Within r²SCAN+rVV10, Rb2CdZnH2Te2 (space group P2_1/m, #11) is found to have a net magnetization of 0.0 μ_B/atom.

Within r2SCAN, Er2RhB6 (space group Pbam, #55) (remark: 4f moments left out) is found to have a net magnetization of 0.0 μ_B/atom.